Computed values

InSc4N5 (I4/m)
functional: r²SCAN
ε_s: 41